ordered CaS0.5Se0.5 (P4/mmm, No. 123), +0.75% biaxial strain in the (001) plane by r²SCAN => energy relative to the unstrained cell 1.055 meV/atom, mean in-plane stress, positive in tension 0.997 GPa
Cd6Zn2SSe7 (P3m1, No. 156), +1.5% biaxial strain in the (0001) plane by MACE-MPA-0 (machine-learned potential) => energy relative to the unstrained cell 3.059 meV/atom, mean in-plane stress, positive in tension 1.148 GPa